Computed values

diamond cubic Si (Fd-3m), interstitial Zn, charge +1, spin 1/2, about Td symmetry, nucleus: Si with 4 Si at 2.36 to 2.42 Å and 1 Zn at 2.76 Å, 2.76 Å from the atom with the most spin, mean of 6 alike by r2SCAN on HSE06 geometries (remark: probably depends on the cell's size) => N↑ − N↓ in the atom's Voronoi cell 0.015 electrons
4H-SiC, pair made of phosphorus incorporated on the silicon sublattice and a carbon monovacancy, 4H polytype, charge +2, spin 1/2, on the quasi-cubic site of C and the quasi-cubic site of Si, about C3v symmetry, nucleus: P with 3 C at 1.81 Å, part of the defect and with the most spin by DD-PBE0 on HSE06 geometries => N↑ − N↓ in the atom's Voronoi cell 0.343 electrons